Simulation summary

r²SCAN+rVV10 predicts that Hg2TeS in Pna21 has a ΔE_f of -0.2 eV/atom.
r2SCAN meta-GGA gives ScTi2Ir2 in I4/mmm, #139 a shear modulus G of 26 GPa and a modulus of elasticity of 75 GPa.
r²SCAN+rVV10 gives a neutral Tl-site vacancy in TlNdTe2 in R-3m, #166 (in the thallium-rich limit) a defect formation energy of 0.8 eV.
r2SCAN meta-GGA predicts that MnCoGe4 in I4/m, #87 has a ΔE_f of 0.0 eV/atom.
r2SCAN meta-GGA predicts that the (110) surface of Hf3Cu3N in Fd-3m has an E_surf of 2.1 J/m².
HSE06 hybrid DFT predicts that CdInSbTe in R3m has a computed band-gap energy of 0.7 eV.
r2SCAN meta-GGA gives Ru2Rh3 in C2/m, #12 a bulk modulus of 303 GPa.
r2SCAN meta-GGA gives the (112) surface of Ni5SiB in P4/nbm (no spin) an E_surf of 2.5 J/m².
r2SCAN meta-GGA gives the (310) surface of Nd3Ni6Ga2 in Im-3m, #229 (non-spin-polarized) an E_surf of 1.4 J/m².
HSE06 hybrid DFT predicts that sodium zinc phosphate in P21/c, #14 has a computed band-gap energy of 5.9 eV.
the study of a defect (r²SCAN+rVV10, along one configuration coordinate) predicts that a Bi-for-Te substitution in ordered Mg0.25Cd0.75Te in P-43m, #215 has a FWHM of the defect emission band at 300 K of 0.30 eV and a defect Huang-Rhys factor S of 17.0.
r2SCAN meta-GGA gives Ba2GeS4 in Pnma a mass per unit volume of 4.10 g cm⁻³, a decomposition energy (negative if stable) of 18 meV/atom and a cohesive energy of the solid of 4.52 eV/atom. Experimentally, it has a density of 4.185 g/cm³ (orthorhombic, calculated from X-ray cell).
r²SCAN+rVV10 gives Ge5Te6 in R-3m, #166 a mass per unit volume of 6.31 g cm⁻³, a decomposition energy (negative if stable) of 24 meV/atom, a cohesive energy of the solid of 3.25 eV/atom and a DOS at the Fermi level of 0.50 per eV per atom.
G0W0@r²SCAN predicts that ilmenite-type magnesium metagermanate in R-3, #148 (start: r²SCAN, carriers: electrons) has a m_e* (G0W0, lightest direction) of 0.34 m₀, a G0W0 electron effective mass along the heaviest direction of 0.39 m₀, a conduction-band density of states mass from G₀W₀ of 0.35 m₀, an assured DOS mass m_d* for electrons from G₀W₀ of 0.35 m₀, an electron Fermi-surface complexity factor from one-shot GW of 1 and an assured n-type complexity factor calculated with G0W0 of 1.
r²SCAN+rVV10 predicts that the (001) surface of GaAsSe in Pnma has a valence band maximum below the vacuum level of 5.5 eV.
r²SCAN+rVV10 gives a P interstitial defect in ordered ZnTe0.75Se0.25 in P-43m, #215 a binding energy of an extra phosphorus atom to the host lattice of -2.45 eV, a lattice volume expansion due to a single phosphorus interstitial of 29.0 Å3 and a change in total magnetization of the cell upon insertion of one P atom of 1 Bohr magnetons.
r2SCAN meta-GGA predicts that the (001) surface of SrAu3In3 in Pmmn, #59 has an E_surf of 0.8 J/m².
r²SCAN+rVV10 gives the (11-20) surface of BaCu2Zn3 in P6/mmm, #191 a work function φ of 3.3 eV.
r2SCAN meta-GGA gives Mg3Ag2 in I4/mmm a shear modulus G of 31 GPa and a modulus of elasticity of 79 GPa.
r2SCAN meta-GGA predicts that the (111) surface of FeSi-type AuBe has an E_surf of 1.2 J/m².
r²SCAN+rVV10 predicts that the (10-11) surface of PbInTe2 in R-3m, #166 has a work function φ of 4.2 eV.
r2SCAN meta-GGA predicts that hcp hafnium has an average vacancy-set energy of 2.57 eV.
PET-MAD, on structures that it relaxed and DFT didn't predicts that the (100) surface of Y6PdTe2 in Pnma, #62 (remark: on (100), next to Y) has an activation energy for dissociative chemisorption of CH4(g) (ML potential energies and geometries) of 0.249 eV, an energy barrier for CH4(ads) dissociation from a machine learning force field (MLFF), with structures optimised by the same model of 0.59 eV, an energy of the CH4 dissociation transition state, optimised and evaluated with a machine-learned interatomic potential of 0.25 eV and a co-adsorption energy of neighbouring CH4 fragments from a machine-learning interatomic potential at its own optimised geometries of -1.59 eV.
r²SCAN+rVV10 gives SrV4O9 in P4/n, #85 a ΔE_f of -2.8 eV/atom.